Computed values

formula & space group & functional & plasma energy of the free electrons [eV] \\
\hline
BaPd8As4 & I4/m & r²SCAN, from the optical spectrum & 3.32 \\
Ti5Te4 & I4/m & r²SCAN, from the optical spectrum & 1.04 \\
Y2Ge & P-62m & r²SCAN, from the optical spectrum & 1.99 \\
Ti3Te2 & I4/mmm & r²SCAN+rVV10, from the optical spectrum & 1.97 \\
SrNi2Al9 & P6/mmm & r²SCAN, from the optical spectrum & 4.23 \\
HfTe2 & P-3m1 & r²SCAN, from the optical spectrum & 1.74 \\
Cs12K3Au4 & Im-3m & r²SCAN, from the optical spectrum & 1.37 \\
Sr3Pt3Si & Pmmn & r²SCAN, from the optical spectrum & 2.32 \\
La3Pd7Ge4 & Immm & r²SCAN, from the optical spectrum & 2.57 \\
YTaB4 & P6/mmm & r²SCAN, from the optical spectrum & 4.63 \\
tetragonal Pt2Si & - & r²SCAN, from the optical spectrum & 7.42 \\
Sc4GaS3 & I4/mmm & r²SCAN, from the optical spectrum & 3.38 \\
Zr5Ga4 & P63/mcm & r²SCAN, from the optical spectrum & 2.63 \\
Pr4GaGe3 & Pmm2 & r²SCAN, from the optical spectrum & 2.84 \\
Hf3TiC4 & R-3m & r²SCAN, from the optical spectrum & 3.70 \\
ScTiNi2Sn2 & R3m & r²SCAN, from the optical spectrum & 2.57 \\